DFT results

Crystal	Case	Method	Remark	Thermodynamic threshold energy at 0 K [eV]
gas-phase DEA reaction SnFBr3 + e⁻ → SnBr3⁻ + F	-	ωB97M-V//ωB97X-D3(BJ)	not checked against measurements	0.52
gas-phase dissociative electron attachment e⁻ + Rh(iPr-amd) → Rh + iPr-amd⁻	iPr-amd: N,N'-diisopropylacetamidinato	B2GP-PLYP-D3(BJ)//ωB97X-D3(BJ)	not checked against measurements; a ground state's spin is unsure; an atom's spin-orbit lowering may be too small	1.16
the gas-phase dissociative ionization e⁻ + InFBr2 → InBr2⁺ + F + 2 e⁻	-	PBE0-D3(BJ)//ωB97X-D3(BJ)	not checked against measurements	12.11
electron-impact ion-pair formation from gas-phase HfO2 giving HfO⁺ and O⁻	-	PBE0-D3(BJ)//ωB97X-D3(BJ)	not checked against measurements	11.81
the gas-phase dissociative electron attachment e⁻ + Se(SiH3)Cl → SeCl + SiH3⁻	-	PBE0-D3(BJ)//ωB97X-D3(BJ)	not checked against measurements	1.62
electron-impact cracking of CHF2CN gas to CHF2⁺ + CN + 2e⁻	parent molecule: difluoroacetonitrile	ωB97M-V//ωB97X-D3(BJ)	-	13.66
gas-phase dissociative ionization e⁻ + AlMe(NMe2) → Al(NMe2)⁺ + CH3 + 2 e⁻	-	ωB97M-V//ωB97X-D3(BJ)	not checked against measurements	9.24
gas-phase DEA reaction ScF3 + e⁻ → ScF2⁻ + F	-	CCSD(T)//ωB97X-D3(BJ)	not checked against measurements	5.58
gas-phase dissociative ionization e⁻ + AsH(OMe) → AsH⁺ + OCH3 + 2 e⁻	-	ωB97M-V//ωB97X-D3(BJ)	not checked against measurements	12.19
the gas-phase dissociative ionization e⁻ + C7F8 → C6F5 + CF3⁺ + 2 e⁻	parent molecule: octafluorotoluene	ωB97M-V//ωB97X-D3(BJ)	-	13.61
gas-phase ion-pair formation e⁻ + PCl2(NHMe) → PCl2⁻ + NHMe⁺ (rearranged) + e⁻	-	PBE0-D3(BJ)//ωB97X-D3(BJ)	not checked against measurements	7.80
the gas-phase ion-pair formation e⁻ + Si(NH2)3 → Si(NH2)2⁺ + NH2⁻ + e⁻	-	B2GP-PLYP-D3(BJ)//ωB97X-D3(BJ)	not checked against measurements	9.89